Calculated properties

| Formula | Case | Functional | Remark | Removal energy (at the easiest site found, with any ligands taken from the surface) [eV] |
|---|---|---|---|---|
| initially bare amorphous HfO2, after adsorbing 2.5 HBr per nm² | removal of one surface atom as H2O(g), 1.20 nm² cell | rev-vdW-DF2//r2SCAN+rVV10 | not checked against measurements; a rebuilt layer, which a real surface needn't reach; an upper bound; one patch of a glass that a learned potential made | 1.37 |
| H-terminated Si(110) with one H per top-layer Si atom | removal of one surface atom as SiH(g), in-plane supercell area: 1.25 nm2 | r2SCAN+rVV10 | not checked against measurements; an upper bound | 6.34 |
| InP (110) surface, no adsorbates | removal of one surface atom as In(g), in-plane supercell area: 1.47 nm2 | r2SCAN+rVV10 | not checked against measurements; an upper bound | 5.54 |
| Cu(111) slab, initially bare, with O surface coverage of 1.5 atoms per square nanometre | removal of one surface atom as CuO(g), in-plane supercell area: 0.66 nm2 | r2SCAN+rVV10 | not checked against measurements; an upper bound | 6.44 |
| TiN(100) + 16.8 H/nm² (adsorbed on the bare surface) | removal of one surface atom as TiH(g), in-plane supercell area: 0.71 nm2 | r2SCAN+rVV10 | not checked against measurements; a rebuilt layer, which a real surface needn't reach; an upper bound | 7.27 |
| otherwise clean (10-10) surface of wurtzite ZnO at an adsorbed hydrogen coverage of 6.0 atoms nm⁻² | removal of one surface atom as H2O(g), in-plane supercell area: 1.34 nm2 | rev-vdW-DF2//r2SCAN+rVV10 | not checked against measurements; an upper bound | 1.18 |
| initially bare Ir(111), after adsorbing 15.7 Br per nm² | removal of one surface atom as IrBr3(g), 0.76 nm² cell | rev-vdW-DF2//r2SCAN+rVV10 | not checked against measurements; a rebuilt layer, which a real surface needn't reach; an upper bound | 3.51 |
| previously adsorbate-free (110) face of rutile-structure TiO2 loaded with 2.6 HF per square nanometer | removal of one surface atom as H2O(g), in-plane supercell area: 1.15 nm2 | r2SCAN+rVV10 | not checked against measurements; a rebuilt layer, which a real surface needn't reach; an upper bound; sensitive to the slab's thickness | 1.27 |
| RuAl(110) + 8.0 F/nm² (adsorbed on the bare surface) | removal of one surface atom as AlF3(g), in-plane supercell area: 1.00 nm2 | r2SCAN+rVV10 | not checked against measurements; a rebuilt layer, which a real surface needn't reach; an upper bound; r2SCAN+rVV10's magnetism here may be an artefact | 4.22 |
| AlN(10-10), with one NH2 on each top Al and one H on each top N, after adsorbing 4.3 HF per nm² | removal of one surface atom as AlF3(g), in-plane supercell area: 0.93 nm2 | HSE06//r2SCAN+rVV10 | not checked against measurements; an upper bound | 7.82 |
| Si0.5Ge0.5(100) with 19.6 O atoms per nm² adsorbed onto its 2×1 phase of doubly Cl-occupied dimers (one Cl on each atom) | removal of one surface atom as SiO(g), in-plane supercell area: 1.23 nm2 | RPBE//r2SCAN+rVV10 | not checked against measurements; a rebuilt layer, which a real surface needn't reach; an upper bound; one random arrangement of the alloy | 5.36 |
| F-substituted m-ZrO2(-111), initially bare, with 3.0 O per nm² removed and 2 F added for each | removal of one surface atom as ZrF4(g), in-plane supercell area: 1.33 nm2 | RPBE//r2SCAN+rVV10 | not checked against measurements; an upper bound | 2.82 |
| OH-terminated 4H-SiC(0001) (one OH per surface Si) with 12.2 OH/nm² replaced by F | removal of one surface atom as CF4(g), in-plane supercell area: 0.98 nm2 | rev-vdW-DF2//r2SCAN+rVV10 | not checked against measurements; a rebuilt layer, which a real surface needn't reach; an upper bound; on the hexagonally stacked one of this polytype's two terraces; the starting surface has a lower form | 14.21 |
| initially bare Al(110), after adsorbing 6.7 Cl per nm² | removal of one surface atom as AlCl(g), 0.90 nm² cell | RPBE//r2SCAN+rVV10 | not checked against measurements; an upper bound | 1.49 |
| initially bare diamond(100), with symmetric dimers (2×1), after adsorbing 23.7 F per nm² | removal of one surface atom as CF3(g), 1.01 nm² cell | HSE06//r2SCAN+rVV10 | not checked against measurements; a rebuilt layer, which a real surface needn't reach; an upper bound; r2SCAN+rVV10's magnetism here may be an artefact | 3.26 |
| NiAl(110) + 4.3 F/nm² (adsorbed on the bare surface) | removal of one surface atom as NiF2(g), in-plane supercell area: 0.92 nm2 | rev-vdW-DF2//r2SCAN+rVV10 | not checked against measurements; a rebuilt layer, which a real surface needn't reach; an upper bound | 6.05 |
| initially bare bixbyite In2O3(111), after replacing 5.1 O per nm² by 2 Br each | removal of one surface atom as InBr3(g), 1.78 nm² cell | rev-vdW-DF2//r2SCAN+rVV10 | not checked against measurements; a rebuilt layer, which a real surface needn't reach; an upper bound | 0.84 |
| F/ML-MoS2 at 5.7 F per nm² | removal of one surface atom as SF4(g), in-plane supercell area: 1.40 nm2 | r2SCAN+rVV10 | not checked against measurements; a rebuilt layer, which a real surface needn't reach; an upper bound; its electronic state is in doubt | 1.92 |
| initially pristine α-Al2O3(0001) with HBr adsorbed at 7.3 nm⁻² | removal of one surface atom as AlBr3(g), in-plane supercell area: 1.37 nm2 | HSE06//r2SCAN+rVV10 | not checked against measurements; a rebuilt layer, which a real surface needn't reach; an upper bound | 0.32 |
| initially bare amorphous InGaZnO4, after adsorbing 12.0 HCl per nm² | removal of one surface atom as GaCl3(g), 1.16 nm² cell | r2SCAN+rVV10 | not checked against measurements; a rebuilt layer, which a real surface needn't reach; an upper bound; one patch of a glass that a learned potential made | 3.83 |
| initially unpassivated, dimerized germanium (100) in the buckled p(2×2) structure, after taking up 6.3 HCl per nm² by adsorption | removal of one surface atom as GeCl2(g), in-plane supercell area: 1.28 nm2 | rev-vdW-DF2//r2SCAN+rVV10 | not checked against measurements; a rebuilt layer, which a real surface needn't reach; an upper bound | 0.77 |
| rearranged model of F-containing a-SiO2 with HF adsorbed at an areal density of 4.1 nm⁻² | removal of one surface atom as H2O(g), in-plane supercell area: 1.45 nm2 | HSE06//r2SCAN+rVV10 | not checked against measurements; a rebuilt layer, which a real surface needn't reach; an upper bound; one patch of a glass that a learned potential made | 0.52 |
| Cl/NiSi(010) (coverage 14.2 atoms nm⁻², clean starting surface, Pnma cell with b shortest) | removal of one surface atom as SiCl4(g), in-plane supercell area: 1.13 nm2 | RPBE//r2SCAN+rVV10 | not checked against measurements; a rebuilt layer, which a real surface needn't reach; an upper bound; the starting surface has a lower form | -0.56 |